{"compound": "Sr2RhAuN", "space_group": "P4/mmm", "system": "nitrogen-site arsenic (As_N), 1 out of 6", "method": "DFT (r2SCAN)", "N(E) within ~0.4 eV of E_F [states/eV per atom]": 0.376}
{"compound": "SrAg2GaSn", "space_group": "Imm2", "system": "neutral gallium interstitial (Ga_i), supercell of 25 atoms", "method": "rev-vdW-DF2", "N(E) within ~0.4 eV of E_F [states/eV per atom]": 0.362}